Computed values

* baddeleyite-type hafnium(IV) oxide, defect pair of Hf-site Si and O-site S, charge 0, on the O site with 4 Hf at 2.14 to 2.25 Å: r2SCAN Bader charge of O (one atom 4.0 Å from the defect's centre) -1.35 e, Bader charge of Hf (one atom 4.1 Å from the defect's centre) 2.64 e